DFT results

## Zn₂AsBr in I4̄2d, fixed Zn₂PBr cell
HSE06 hybrid DFT results
calculated smallest direct gap: 2.421 eV

## CaCdVO4 in Cm
mTASK results
magnetic moment: 0.14 μB per atom